Calculated properties

| Crystal | Space group | Method | Remark | Result |
|---|---|---|---|---|
| Ba2 Hf1 Mn1 O6 | P4/mmm, No. 123 | DFT (PBE) | not the ground state | mean atomic volume 13.7 Å³/atom |
| Hg3 S1 Se1 Te1 | Imm2, No. 44 | PET-OMat-S (machine-learned potential) | - | lowest zone-centre optic mode frequency (negative when imaginary) 18.09 cm⁻¹ |
| rock-salt ScSb | Fm3̄m, No. 225 | DFT-LDA | without LO-TO splitting | ω_max(Γ) 225 cm⁻¹ |
| In1 N6 Sc5 | Cm, No. 8 | DFT (PBE) | - | harmonic average of the effective mass of holes over crystal directions 0.423 mₑ |